Calculated properties

1. Ge2SnS2Te in P3m1: PET-MAD-S 1.6 (machine-learned potential) lowest zone-center optical phonon frequency (negative if imaginary) 45.03 1/cm
2. hexagonal CaRh3Sn2 in P6/mmm, #191: LDA lowest zone-center optical phonon frequency (negative if imaginary) -74.74 1/cm
3. rhombohedral Be3HgZn3S7 in R3m, #160: PET-OMat-S (machine-learned potential) lowest zone-center optical phonon frequency (negative if imaginary) 28.43 1/cm
4. rhombohedral LiFeO3 in R-3, #148: MACE-MPA-0+D3(BJ) (machine-learned potential) lowest zone-center optical phonon frequency (negative if imaginary) 175.4 1/cm
5. TaCo2 in Fd-3m: rVV10 lowest zone-center optical phonon frequency (negative if imaginary) -48.56 1/cm
6. rhombohedral Ga7P2N2Sb3 in R3m, #160: PET-OMat-S (machine-learned potential) lowest zone-center optical phonon frequency (negative if imaginary) 26.41 1/cm
7. monoclinic Co2Pt2NiAl in C2/m, #12: PET-OMat-S (machine-learned potential) lowest zone-center optical phonon frequency (negative if imaginary) 101.2 1/cm
8. tetragonal Y4AlS3 in I4/mmm, #139: PBEsol lowest zone-center optical phonon frequency (negative if imaginary) 100.2 1/cm